Calculated properties

1. fluorine-on-oxygen substitutional defect in InGaZnO4 (amorphous, low density, 5.24 g/cm³), at the oxygen site bound to gallium at 1.84 and 1.84 Å and to zinc at 2.04 Å before defect formation: DD-PBE0 (remark: a learned potential made the glass; not checked against measurements; one site in one model) reaction energy ΔE for V_O (charge 0) + ½F2 → filled site (charge +1) with EF at the conduction band minimum (negative if favourable) -3.30 eV, reaction energy ΔE for V_O (charge +2) + ½F2 → filled site (charge +1) with EF at the conduction band minimum (negative if favourable) -5.21 eV